crystal & symmetry & case & functional & mean density of states in a window of roughly ±0.4 eV centred on E$_F$ [states/eV per atom] \\
\hline
Au$_3$Cu & Pm-3m, no. 221 & Lu substitutional on Au, 1 in 24 & r²SCAN+SOC & 0.315 \\